DFT results

1. CsLaPbF6 (P3), neutral Li interstitial, 27-atom cell, from the pure elements: GAM (remark: doubtful: it includes the strain energy of another functional's geometry) formation enthalpy 0.79 eV